formula	symmetry	system	theory	calculated E_gap [eV]
tetragonal GaNbO4	No. 82	-1% [110] uniaxial strain	evGW0@PBEsol	7.32